Computed values

[HSE06+SOC] Mg2HfTiN4 (No. 10), electrons as charge carriers: S (900 K, doping 1e+18 cm⁻³) = -651 μV K⁻¹, S (900 K, doping 1e+19 cm⁻³) = -453 μV K⁻¹, S (900 K, doping 1e+20 cm⁻³) = -262 μV K⁻¹, S (900 K, doping 1e+21 cm⁻³) = -106 μV K⁻¹
[HSE06+SOC] sodium tetrafluoroaurate (NaAuF4) (No. 140), holes: S (900 K, doping 1e+18 cm⁻³) = 877 μV K⁻¹, S (900 K, doping 1e+19 cm⁻³) = 679 μV K⁻¹, S (900 K, doping 1e+20 cm⁻³) = 480 μV K⁻¹, S (900 K, doping 1e+21 cm⁻³) = 282 μV K⁻¹
[HSE06+SOC] strontium zinc oxide (SrZnO2) (No. 62), electrons as charge carriers: S (900 K, doping 1e+18 cm⁻³) = -500 μV K⁻¹, S (900 K, doping 1e+19 cm⁻³) = -305 μV K⁻¹, S (900 K, doping 1e+20 cm⁻³) = -131 μV K⁻¹
[HSE06+SOC] Ag2Cu2TiS4 (No. 121), electrons as charge carriers: S (900 K, doping 1e+18 cm⁻³) = -788 μV K⁻¹, S (900 K, doping 1e+19 cm⁻³) = -590 μV K⁻¹, S (900 K, doping 1e+20 cm⁻³) = -393 μV K⁻¹, S (900 K, doping 1e+21 cm⁻³) = -206 μV K⁻¹
[r2SCAN+SOC] Ag2PdO2 (Immm), holes (remark: The undoped crystal's own electrons and holes change the coefficient by 10 μV/K or more up to 10¹⁸ per cm³ at 300 K, up to 10²⁰ at 600 K and up to 10²⁰ at 900 K, and the second set's often at heavier doping and lower temperature too. Those values, of which some even have their sign reversed, hang on the gap, and on giving electrons and holes the same relaxation time. r2SCAN usually makes a gap too narrow. HSE06 gives these bands a gap of 1.10 eV): S (900 K, doping 1e+18 cm⁻³) = -63 μV K⁻¹, S (900 K, doping 1e+19 cm⁻³) = -40 μV K⁻¹, S (900 K, doping 1e+20 cm⁻³) = 154 μV K⁻¹, S (900 K, doping 1e+21 cm⁻³) = 178 μV K⁻¹
[HSE06+SOC] Y2AgF7 (No. 166), electrons as charge carriers: S (900 K, doping 1e+18 cm⁻³) = -613 μV K⁻¹, S (900 K, doping 1e+19 cm⁻³) = -415 μV K⁻¹, S (900 K, doping 1e+20 cm⁻³) = -221 μV K⁻¹, S (900 K, doping 1e+21 cm⁻³) = -54 μV K⁻¹
[HSE06+SOC] Al2GeSe (I-42d), holes: S (900 K, doping 1e+18 cm⁻³) = 758 μV K⁻¹, S (900 K, doping 1e+19 cm⁻³) = 560 μV K⁻¹, S (900 K, doping 1e+20 cm⁻³) = 362 μV K⁻¹, S (900 K, doping 1e+21 cm⁻³) = 172 μV K⁻¹
[r2SCAN+SOC] MgHgCd2S4 (I-42m), holes: S (900 K, doping 1e+18 cm⁻³) = 764 μV K⁻¹, S (900 K, doping 1e+19 cm⁻³) = 566 μV K⁻¹, S (900 K, doping 1e+20 cm⁻³) = 368 μV K⁻¹, S (900 K, doping 1e+21 cm⁻³) = 180 μV K⁻¹
[r2SCAN+SOC] BaGeOF4 (No. 57), electrons as charge carriers: S (900 K, doping 1e+18 cm⁻³) = -568 μV K⁻¹, S (900 K, doping 1e+19 cm⁻³) = -371 μV K⁻¹, S (900 K, doping 1e+20 cm⁻³) = -185 μV K⁻¹, S (900 K, doping 1e+21 cm⁻³) = -57 μV K⁻¹
[HSE06+SOC] Zn2PtO4 (P4322), electrons: S (900 K, doping 1e+18 cm⁻³) = -704 μV K⁻¹, S (900 K, doping 1e+19 cm⁻³) = -506 μV K⁻¹, S (900 K, doping 1e+20 cm⁻³) = -310 μV K⁻¹, S (900 K, doping 1e+21 cm⁻³) = -130 μV K⁻¹
[HSE06+SOC] La2ZnO4 (No. 62), electrons as charge carriers: S (900 K, doping 1e+18 cm⁻³) = -567 μV K⁻¹, S (900 K, doping 1e+19 cm⁻³) = -369 μV K⁻¹, S (900 K, doping 1e+20 cm⁻³) = -182 μV K⁻¹, S (900 K, doping 1e+21 cm⁻³) = -38 μV K⁻¹
[r2SCAN+SOC] SrIn2Se2S2 (No. 66), holes: S (900 K, doping 1e+18 cm⁻³) = 733 μV K⁻¹, S (900 K, doping 1e+19 cm⁻³) = 535 μV K⁻¹, S (900 K, doping 1e+20 cm⁻³) = 338 μV K⁻¹, S (900 K, doping 1e+21 cm⁻³) = 151 μV K⁻¹